First-principles data

| Compound | Case | Method | Shortest Ta–Rh interatomic distance involving the solute [Å] | Bader charge on the Ta solute atom [e] | Site volume of the Ta solute from Voronoi tessellation [Å³] |
|---|---|---|---|---|---|
| Ta at the Σ9 (114)[1-10] symmetric tilt grain boundary in fcc Rh | most stable site, one solute atom per 1.23 nm² | r2SCAN meta-GGA | 2.63 | 1.62 | 15.1 |